* SnSi3 (space group I-42d): PET-OMAD-S (machine-learned potential) (remark: doubtful: the cell and its end members may not have kept one structure) energy of mixing from Sn and Si in the I41/amd structure 119.8 meV/atom